Simulation summary

According to r²SCAN+rVV10, the reaction O-WF5* + AlEt3 → O-WEtF4* + AlEt2F (ligand swap with a co-reactant; following O-H* + WF6 → O-WF5* + HF; the grafted W is bonded to one O of the surface) on OH-terminated α-cristobalite SiO₂(101), 4.9 single SiOH/nm² (in-plane supercell area 1.63 nm²) has a W-C internuclear distance across the new bond in the optimized product structure of 2.11 Å.